crystal & symmetry & system & functional & volume [Å3/atom] \\
\hline
Cu$_2$ZnHfSe$_4$ & I-4, tetragonal & +2% uniaxial deformation along [001] & MACE-MPA-0 (machine-learned potential) & 23.8 \\
Na$_2$PdC$_2$ & P-3m1, trigonal & (0001) in-plane biaxial strain of +2.4% & DFT (PBEsol) & 18.8 \\